Formula; Space group; Functional; Result
HfTi2VO8; P2/m; GGA-PBEsol; mean separation ⟨d⟩ between titanium and its 6 closest neighbors 1.965 Å
TiSnSe4O12; P-1; GGA-PBEsol; mean separation ⟨d⟩ between titanium and its 6 closest neighbors 1.947 Å
triclinic Ge1 O12 Te4 Ti1; P-1; GGA-PBEsol; mean separation ⟨d⟩ between titanium and its 6 closest neighbors 1.953 Å
Zr3Ti3V2C4N4; P2/m; GGA-PBE; "mean separation ⟨d⟩ between titanium and its 6 closest neighbors 2.214 Å; mean separation ⟨d⟩ between zirconium and its 6 closest neighbors 2.234 Å"